Q: What does HSE06 hybrid DFT give for Ir3Au (space group Cmmm)?
A: The density of states within about 0.2 eV of the Fermi level is 0.935 states/eV per atom and the mean Fermi velocity is 4.842 10⁵ m/s.

Q: What does PET-OMAD-S (machine-learned potential) give for RuRh2Al3 (space group P4/mmm)?
A: The lowest optical phonon at the zone centre (negative if imaginary) is 117.2 cm⁻¹.

Task: estimate the BLYP result for ordered Cd0.6Hg0.4Se (space group I-4m2) (+2% uniaxial strain along [100]).
Answer: volume 32.6 Å³ per atom

Task: estimate the DFT (PBEsol) result for BaAgInSn2 (space group Imm2).
Answer: volume 27.7 Å³ per atom

Task: estimate the PBEsol+DMFT result for NiPtF6 (space group R-3) (+0.75% biaxial strain in the (10-10) plane).
Answer: largest lasting moment of a d shell in the paramagnet 1.917 μB and largest instantaneous moment of a d shell 1.941 μB

Q: What does DFT (PBEsol) give for MgHg2WN4 (space group I-42m)?
A: The volume is 14.8 Å³ per atom.

Task: estimate the r2SCAN+rVV10 result for ordered Bi2Se0.5Te2.5 (space group R-3m) (+1.6% uniaxial strain along [1-100], other dimensions held).
Answer: mean distance to the nearest neighbour 3.083 Å, shortest distance from Se to its first shell of neighbours 3.108 Å and longest distance from Se to its first shell of neighbours 3.123 Å

Task: estimate the DFT-LDA result for HfPdAgAl (space group F-43m).
Answer: volume 16.2 Å³ per atom

Q: What does ωB97X give for AgPN2 (space group I-42d) (at 4 GPa)?
A: The theoretical smallest direct gap is 9.456 eV.

Experiment gives unstrained Au (Fm-3m) a plasma energy of 9.03 eV, a plasma energy of 9.01 eV (unscreened Drude value) and a plasma energy of 9.06 eV (Drude fit to measured dielectric function).
Task: estimate the r2SCAN+SOC result for Au (space group Fm-3m) (+1.5% uniaxial strain along [001]).
Answer: density of states within about 0.2 eV of the Fermi level 0.281 states/eV per atom, mean Fermi velocity 13.57 10⁵ m/s, Drude plasma energy (mean over directions) 8.912 eV, Drude plasma energy (in the basal plane) 8.912 eV, Drude plasma energy (along c) 8.912 eV and resistivity times mean free path, ρλ (mean over directions) 8.489 10⁻¹⁶ Ω m²

Q: What does DFT-LDA give for Rh2CdIn3 (space group Fmmm)?
A: The density of states within about 0.2 eV of the Fermi level is 0.470 states/eV per atom.

Task: estimate the r2SCAN meta-GGA result for Ba3Ga3Ge2SbO14 (space group P321).
Answer: lattice constant a 8.621 Å, lattice constant c 5.220 Å, density 5.497 g/cm³ and mean distance to the nearest neighbour 1.914 Å

Q: What does DFT (PBEsol) give for CsYRuH6 (space group F-43m)?
A: The hole mass (harmonic mean over directions) is 3.178 m_e.

Task: estimate the DFT (PBEsol) result for YSc3P4 (space group Pm-3m).
Answer: bulk modulus 99 GPa

As measured, unstrained BeSe (zincblende, F-43m) has a density of 4.32 g/cm³ (calculated density).
Task: estimate the r2SCAN meta-GGA result for zinc-blende BeSe (space group F-43m) (+1% biaxial strain in the (001) plane).
Answer: density 4.198 g/cm³, mean distance to the nearest neighbour 2.244 Å, shortest distance from Be to its first shell of neighbours 2.244 Å, longest distance from Be to its first shell of neighbours 2.244 Å and strain normal to the (001) plane -0.784 %

Q: What does vdW-DF-C09 give for NiCu2 (space group I4/mmm) (-2.4% uniaxial strain along [110])?
A: The lowest optical phonon at the zone centre (negative if imaginary) is 160.2 cm⁻¹.

Task: estimate the DFT-LDA result for SrPbSb2O4Cl2 (space group Amm2).
Answer: formation energy -2.01 eV per atom

Q: What does DFT-LDA give for SC16 GaAs (space group Pa-3)?
A: The lowest optical phonon at the zone centre (negative if imaginary) is 61.00 cm⁻¹.

Task: estimate the HISS result for Ga7PBi6 (space group I-4m2).
Answer: volume 29.4 Å³ per atom

Task: estimate the r2SCAN+SOC result for LaCo2B2 (space group I4/mmm) (at 12 GPa).
Answer: density of states within about 0.2 eV of the Fermi level 0.388 states/eV per atom

Q: What does DFT (PBEsol) give for BaCa2S3 (space group Immm)?
A: The density is 3.270 g/cm³, the mean distance to the nearest neighbour is 2.800 Å, the lattice constant a is 4.114 Å, the lattice constant b is 5.469 Å, the lattice constant c is 14.16 Å and the mean distance from the Ca site to its 5 nearest neighbours is 2.729 Å.

Task: estimate the PBEsol+DMFT result for VP (space group I4_1md) (on the lattice of WP).
Answer: largest lasting moment of a d shell in the paramagnet 0.154 μB, largest instantaneous moment of a d shell 1.879 μB and mass enhancement of the quasiparticles 1.259

Task: estimate the DFT-LDA result for CuNiSb (space group P4/nmm) (remark: doubtful: it includes the strain energy of another functional's geometry).
Answer: formation energy -0.03 eV per atom

Q: What does r2SCAN meta-GGA give for Ga2B2AsP3 (space group Pm) (remark: without LO-TO splitting)?
A: The highest zone-center phonon is 709 cm⁻¹.

Task: estimate the DFT (PBEsol) result for Al8P5Sb3 (space group Pm).
Answer: theoretical smallest direct gap 0.363 eV

Task: estimate the r2SCAN meta-GGA result for Y2C electride (space group R-3m) (+4.5% shear strain between [11-20] and [1-100]) (remark: without LO-TO splitting).
Answer: highest zone-center phonon 410 cm⁻¹

Q: What does r2SCAN meta-GGA give for TeS2 (space group P41212) (remark: without LO-TO splitting)?
A: The highest zone-center phonon is 352 cm⁻¹.

Q: What does DFT (PBEsol) give for Li3CeBi2 (space group P-3m1) (+1.5% biaxial strain in the (10-10) plane, other dimensions held)?
A: The lowest optical phonon at the zone centre (negative if imaginary) is 62.43 cm⁻¹.

Task: estimate the HSE06 hybrid DFT result for CaGa2P2O7 (space group R32) (on the lattice of CaGa2As2O7).
Answer: theoretical band gap 4.50 eV

Q: What does r2SCAN meta-GGA give for V4GaPb (space group P4/mmm)?
A: The volume is 15.1 Å³ per atom.

Q: What does optB88-vdW give for Sr2CdSb2 (space group Cmc2_1)?
A: The formation energy is -0.90 eV per atom.

Q: What does DFT (PBEsol) give for AlIn3NP3 (space group Cm) (+2.4% shear strain between [100] and [010])?
A: The energy relative to the unstrained cell is 1.103 meV/atom and the shear stress is 0.699 GPa.